DFT results

r²SCAN+SOC predicts that hole carriers in monoclinic NbCuO3 [C2/m, no. 12] (remark: The undoped crystal's own electrons and holes change the coefficient by 10 μV/K or more up to 10¹⁹ per cm³ at 900 K, and the second set's often at heavier doping and lower temperature too. Those values, of which some even have their sign reversed, hang on the gap, and on giving electrons and holes the same relaxation time. r2SCAN usually makes a gap too narrow. HSE06 gives these bands a gap of 2.19 eV; The holes are so heavy that they may hop rather than move in bands, which the calculation assumes) has a Seebeck coefficient (1e+18 cm⁻³ doping, 900 K) of -238 uV/K, a Seebeck coefficient (1e+19 cm⁻³ doping, 900 K) of 545 uV/K, a Seebeck coefficient (1e+20 cm⁻³ doping, 900 K) of 449 uV/K and a Seebeck coefficient (1e+21 cm⁻³ doping, 900 K) of 248 uV/K. r2SCAN gives rhombohedral IrGd6O12 [R-3, no. 148] a theoretical direct band gap of 1.06 eV and a theoretical band gap including spin-orbit coupling of 0.85 eV. r²SCAN+SOC predicts that electrons in TiS2 [R-3m] (remark: The undoped crystal's own electrons and holes change the coefficient by 10 μV/K or more up to 10¹⁹ per cm³ at 300 K, up to 10²⁰ at 600 K and up to 10²⁰ at 900 K, and the second set's often at heavier doping and lower temperature too. Those values, of which some even have their sign reversed, hang on the gap, and on giving electrons and holes the same relaxation time. r2SCAN usually makes a gap too narrow. HSE06 gives these bands a gap of 0.61 eV) has a Seebeck coefficient (1e+18 cm⁻³ doping, 600 K) of 80 uV/K, a Seebeck coefficient (1e+19 cm⁻³ doping, 600 K) of 36 uV/K, a Seebeck coefficient (1e+20 cm⁻³ doping, 600 K) of -218 uV/K and a Seebeck coefficient (1e+21 cm⁻³ doping, 600 K) of -134 uV/K. r2SCAN gives ScAlO3 [P21/m] a Sc phonon band center of 297 cm⁻¹, an Al phonon band center of 453 cm⁻¹ and an O phonon band center of 480 cm⁻¹. r2SCAN gives rhombohedral AuOF [R-3, no. 148] (at 300 K) a frequency at which the normalised accumulated lattice thermal conductivity for 100 nm crystallites reaches 50% of 29 cm⁻¹ and a frequency at which the normalised accumulated lattice thermal conductivity for 100 nm crystallites reaches 90% of 80 cm⁻¹. r²SCAN+SOC gives holes in Ge7Si25 [P1] (remark: The undoped crystal's own electrons and holes change the coefficient by 10 μV/K or more up to 10¹⁸ per cm³ at 600 K and up to 10¹⁹ at 900 K, and the second set's often at heavier doping and lower temperature too. Those values hang on the gap, and on giving electrons and holes the same relaxation time. r2SCAN usually makes a gap too narrow. HSE06 gives these bands a gap of 1.03 eV) a max. power factor/τ (T = 300 K) of 9.8 ×10¹⁰ W/(m K² s), a max. power factor/τ (T = 600 K) of 31 ×10¹⁰ W/(m K² s) and a max. power factor/τ (T = 900 K) of 55 ×10¹⁰ W/(m K² s). r2SCAN predicts that MgBe2Se3 [Cc] has a root-mean-square displacement of magnesium atoms along a at 298 K of 0.106 angstrom, a u_rms(Mg) along b at 298 K of 0.104 angstrom, a square root of the c-axis mean-square displacement (MSD) of Mg at 298 K of 0.109 angstrom, a root-mean-square displacement of beryllium atoms along a at 298 K of 0.101 angstrom, a u_rms(Be) along b at 298 K of 0.100 angstrom and a square root of the c-axis mean-square displacement (MSD) of Be at 298 K of 0.102 angstrom. r2SCAN gives orthorhombic Ga2GeO4F2 [Pnma, no. 62] (at 600 K) an a-axis phonon thermal conductivity κ_ph of 5.9 W/m·K, a b-axis lattice thermal conductivity of 5.8 W/m·K and a κ_ph ∥ c of 5.8 W/m·K.